Calculated properties

Task: estimate the scalar-relativistic LDA result for a neutral B atom interacting with a neutral Nb atom in vacuum (lowest-energy spin-unrestricted solution found) (remark: unlike r2SCAN's).
Answer: net number of unpaired spins (1.6 Å apart) 0.00

Q: What does scalar-relativistic Hartree-Fock give for a neutral Cd atom interacting with a neutral Os atom in vacuum (lowest-energy spin-unrestricted solution found) (remark: unlike r2SCAN's)?
A: The net number of unpaired spins (0.7 Å apart) is 2, the net number of unpaired spins (1.2 Å apart) is 4, the net number of unpaired spins (1.5 Å apart) is 2, the net number of unpaired spins (1.6 Å apart) is 4 and the net number of unpaired spins (1.8 Å apart) is 4.

Task: estimate the scalar-relativistic Hartree-Fock result for a neutral Mo atom interacting with a neutral Cd atom in vacuum (lowest-energy spin-unrestricted solution found) (remark: unlike r2SCAN's).
Answer: net number of unpaired spins (0.7 Å apart) 4, net number of unpaired spins (0.8 Å apart) 4, net number of unpaired spins (0.9 Å apart) 4, net number of unpaired spins (1.3 Å apart) 4, net number of unpaired spins (1.5 Å apart) 6 and net number of unpaired spins (1.6 Å apart) 6

Task: estimate the scalar-relativistic LDA result for a neutral P atom interacting with a neutral Mn atom in vacuum (lowest-energy spin-unrestricted solution found) (remark: unlike r2SCAN's).
Answer: net number of unpaired spins (1.1 Å apart) 0.00, net number of unpaired spins (1.3 Å apart) 2, net number of unpaired spins (1.5 Å apart) 2, net number of unpaired spins (1.6 Å apart) 2 and net number of unpaired spins (1.8 Å apart) 2

Task: estimate the scalar-relativistic r2SCAN result for a neutral Mg atom interacting with a neutral Au atom in vacuum (lowest-energy spin-unrestricted solution found).
Answer: net number of unpaired spins (0.25 Å apart) 1, net number of unpaired spins (0.3 Å apart) 3, net number of unpaired spins (0.35 Å apart) 3, net number of unpaired spins (0.4 Å apart) 1, net number of unpaired spins (0.45 Å apart) 3 and net number of unpaired spins (0.5 Å apart) 3

Q: What does scalar-relativistic Hartree-Fock give for an isolated pair of neutral W and Ir atoms (lowest electronic state found, spin-unrestricted) (remark: unlike r2SCAN's)?
A: The net number of unpaired spins (1 Å apart) is 5 and the net number of unpaired spins (1.1 Å apart) is 5.

Task: estimate the scalar-relativistic r2SCAN result for a neutral Na atom interacting with a neutral P atom in vacuum (lowest-energy spin-unrestricted solution found).
Answer: net number of unpaired spins (1.1 Å apart) 0.00, net number of unpaired spins (1.2 Å apart) 0.00, net number of unpaired spins (1.3 Å apart) 0.00, net number of unpaired spins (1.4 Å apart) 0.00, net number of unpaired spins (1.5 Å apart) 0.00 and net number of unpaired spins (1.6 Å apart) 2

Q: What does scalar-relativistic r2SCAN give for a neutral Mg atom interacting with a neutral Al atom in vacuum (lowest-energy spin-unrestricted solution found)?
A: The net number of unpaired spins (0.8 Å apart) is 3, the net number of unpaired spins (0.9 Å apart) is 3, the net number of unpaired spins (1 Å apart) is 3, the net number of unpaired spins (1.1 Å apart) is 3, the net number of unpaired spins (1.2 Å apart) is 3 and the net number of unpaired spins (1.3 Å apart) is 3.

Q: What does scalar-relativistic r2SCAN give for a neutral I atom interacting with a neutral Xe atom in vacuum (lowest-energy spin-unrestricted solution found)?
A: The net number of unpaired spins (1.6 Å apart) is 1, the net number of unpaired spins (1.8 Å apart) is 1, the net number of unpaired spins (2 Å apart) is 1, the net number of unpaired spins (2.2 Å apart) is 1, the net number of unpaired spins (2.4 Å apart) is 1 and the net number of unpaired spins (2.6 Å apart) is 1.

Task: estimate the scalar-relativistic ωB97M-V result for a neutral Co atom interacting with a neutral Zn atom in vacuum (lowest-energy spin-unrestricted solution found) (remark: unlike r2SCAN's).
Answer: net number of unpaired spins (1.4 Å apart) 1

Task: estimate the scalar-relativistic MP2 result for an isolated pair of neutral Ca and Ag atoms (lowest electronic state found, spin-unrestricted) (remark: unlike r2SCAN's).
Answer: net number of unpaired spins (0.6 Å apart) 1

Task: estimate the scalar-relativistic CCSD(T) result for a neutral B atom interacting with a neutral As atom in vacuum (lowest-energy spin-unrestricted solution found) (remark: unlike r2SCAN's).
Answer: net number of unpaired spins (1.6 Å apart) 0.00

Q: What does scalar-relativistic r2SCAN give for a neutral Cu atom interacting with a neutral In atom in vacuum (lowest-energy spin-unrestricted solution found)?
A: The net number of unpaired spins (0.3 Å apart) is 0.00, the net number of unpaired spins (0.35 Å apart) is 0.00, the net number of unpaired spins (0.4 Å apart) is 0.00, the net number of unpaired spins (0.45 Å apart) is 2, the net number of unpaired spins (0.5 Å apart) is 2 and the net number of unpaired spins (0.6 Å apart) is 2.

Task: estimate the scalar-relativistic CCSD(T) result for a neutral F atom interacting with a neutral Cl atom in vacuum (lowest-energy spin-unrestricted solution found) (remark: unlike r2SCAN's).
Answer: net number of unpaired spins (0.15 Å apart) 0.00, net number of unpaired spins (0.2 Å apart) 0.00, net number of unpaired spins (0.25 Å apart) 0.00, net number of unpaired spins (0.3 Å apart) 0.00 and net number of unpaired spins (0.35 Å apart) 0.00

Q: What does scalar-relativistic CCSD(T) give for a neutral Na atom interacting with a neutral Y atom in vacuum (lowest-energy spin-unrestricted solution found) (remark: unlike r2SCAN's)?
A: The net number of unpaired spins (1 Å apart) is 2, the net number of unpaired spins (1.1 Å apart) is 2, the net number of unpaired spins (1.2 Å apart) is 2, the net number of unpaired spins (1.3 Å apart) is 2 and the net number of unpaired spins (3 Å apart) is 2.

Q: What does scalar-relativistic MP2 give for a neutral B atom interacting with a neutral Ge atom in vacuum (lowest-energy spin-unrestricted solution found) (remark: unlike r2SCAN's)?
A: The net number of unpaired spins (1.5 Å apart) is 3.

Task: estimate the scalar-relativistic r2SCAN result for a neutral Ar atom interacting with a neutral Tl atom in vacuum (lowest-energy spin-unrestricted solution found).
Answer: net number of unpaired spins (1.3 Å apart) 1, net number of unpaired spins (1.4 Å apart) 1, net number of unpaired spins (1.5 Å apart) 1, net number of unpaired spins (1.6 Å apart) 1, net number of unpaired spins (1.8 Å apart) 1 and net number of unpaired spins (2 Å apart) 1

Task: estimate the scalar-relativistic MP2 result for a neutral Li atom interacting with a neutral Rh atom in vacuum (lowest-energy spin-unrestricted solution found) (remark: unlike r2SCAN's).
Answer: net number of unpaired spins (1.5 Å apart) 0.00 and net number of unpaired spins (1.6 Å apart) 0.00

Q: What does scalar-relativistic r2SCAN give for an isolated pair of neutral H and Lu atoms (lowest electronic state found, spin-unrestricted)?
A: The net number of unpaired spins (0.07 Å apart) is 2, the net number of unpaired spins (0.1 Å apart) is 2, the net number of unpaired spins (0.125 Å apart) is 2, the net number of unpaired spins (0.15 Å apart) is 2, the net number of unpaired spins (0.2 Å apart) is 2 and the net number of unpaired spins (0.25 Å apart) is 2.

Task: estimate the scalar-relativistic Hartree-Fock result for a neutral V atom interacting with a neutral I atom in vacuum (lowest-energy spin-unrestricted solution found) (remark: unlike r2SCAN's).
Answer: net number of unpaired spins (0.3 Å apart) 2, net number of unpaired spins (0.35 Å apart) 2, net number of unpaired spins (1 Å apart) 4, net number of unpaired spins (1.2 Å apart) 6 and net number of unpaired spins (1.4 Å apart) 6

Q: What does scalar-relativistic PBE0 give for an isolated pair of neutral As and Re atoms (lowest electronic state found, spin-unrestricted) (remark: unlike r2SCAN's)?
A: The net number of unpaired spins (1.4 Å apart) is 2, the net number of unpaired spins (1.5 Å apart) is 2, the net number of unpaired spins (1.6 Å apart) is 2 and the net number of unpaired spins (1.8 Å apart) is 2.

Q: What does scalar-relativistic r2SCAN give for an isolated pair of neutral Ni and Cu atoms (lowest electronic state found, spin-unrestricted)?
A: The net number of unpaired spins (1.3 Å apart) is 1, the net number of unpaired spins (1.4 Å apart) is 1, the net number of unpaired spins (1.5 Å apart) is 1, the net number of unpaired spins (1.6 Å apart) is 1, the net number of unpaired spins (1.8 Å apart) is 1 and the net number of unpaired spins (2 Å apart) is 1.

Q: What does scalar-relativistic LDA give for a neutral Br atom interacting with a neutral Bi atom in vacuum (lowest-energy spin-unrestricted solution found) (remark: unlike r2SCAN's)?
A: The net number of unpaired spins (0.4 Å apart) is 2.

Q: What does scalar-relativistic PBE0 give for a neutral Mn atom interacting with a neutral Ni atom in vacuum (lowest-energy spin-unrestricted solution found) (remark: unlike r2SCAN's)?
A: The net number of unpaired spins (0.5 Å apart) is 5 and the net number of unpaired spins (2 Å apart) is 7.